First-principles data

* PtMo2Se2Te4 (P-6m2), +1% biaxial strain in the (0001) plane: LDA near-Fermi-level density of states (DOS, window half-width ≈ 0.2 eV) 0.381 states/eV per atom